Calculated properties

Q: What does DFT-PBEsol give for strontium pyrotantalate in C2/m?
A: The formation energy per atom is -3.04 eV/atom.

Task: estimate the DFT-PBEsol result for a neutral Sb vacancy (V_{Sb}) (next to 2 S and 4 Te) in a sheet of ordered Sb2S0.5Te2.5 (cell size N_atoms = 40).
Answer: z_max − z_min of the atomic positions 7.418 Å, average nearest-neighbor outward relaxation at the defect site -0.461 Å and largest atomic shift in the host crystal 2.610 Å

Q: What does TASK give for ordered Ba0.5Ca0.5As in P-6m2?
A: The conduction-band effective mass is 0.27 m_e.

Q: What does DFT-r2SCAN give for a neutral O interstitial (O_{i}) in ordered Sn0.2Ge0.8S0.2Se0.8 in Cm (30-atom simulation cell, with respect to the elemental phases) (remark: doubtful: it relaxed to a cell whose proportions differ from the given one's by over 8%)?
A: The E_f is -0.84 eV.

Q: What does DFT-r2SCAN give for ordered Mg0.25Cd0.75S0.75Se0.25 (11-20) in P3m1 (4.1 Å thick layer)?
A: The ionization potential (IP) is 6.44 eV.

Q: What does DFT (LDA) give for InAu2Sb (1 0 0) in Pmmn (4.4 Å thick layer) (remark: doubtful: it includes the strain energy of another functional's geometry)?
A: The surface energy σ is 0.97 J/m2.

Task: estimate the DD-RSH-CAM result for Ag on the K site (Ag_{K}) in KBaCoH6 in F-43m (1 out of 8).
Answer: theoretical widest band gap in the vicinity of the Fermi level 6.240 eV and theoretical HOMO-LUMO gap 6.240 eV

Task: estimate the r2SCAN+rVV10 result for In on the Mo site (In_{Mo}) (site 2 of 2) in Zn3Mo2O9 in P21/m (1 out of 4).
Answer: theoretical widest band gap in the vicinity of the Fermi level 2.568 eV and theoretical HOMO-LUMO gap 0.053 eV

Q: What does vdW-DF3-opt1 give for LiNbOsSn (1 1 0) in F-43m (6.7 Å thick layer)?
A: The work function is 4.11 eV.

Task: estimate the HISS result for ZrSnS4 in C2/m.
Answer: theoretical lowest direct band-gap energy E_dir 2.468 eV

Task: estimate the DFT-r2SCAN result for a neutral Ca vacancy in Ca2Ag in I4/mcm (24-atom cell).
Answer: average nearest-neighbor outward relaxation at the defect site 0.014 Å and largest atomic shift in the host crystal 0.295 Å

Task: estimate the DFT-PBEsol result for a neutral Ta vacancy (next to 8 Ru, 4 Ta and 2 Ti) in TiTaRu2 in Cmmm (24-atom cell).
Answer: electronic density of states near the Fermi level (within about 0.4 eV) 0.463 states/eV per atom